compound	case	method	remark	single-point removal energy of neutral HfF with no geometry optimization [eV]
reconstructed bare monoclinic HfO<sub>2</sub>(001) with O then replaced by 2 F at 8.5 per nm²	recoil ejection of HfF from the surface, kick along the outward normal to the group HfF as a whole, which has 1 Hf-O and 5 Hf-F bonds to the surface and whose Hf lies 1.57 Å below the highest atom, 1.06 nm² cell at 0 K	RPBE on r2SCAN geometries	not checked against measurements	18.54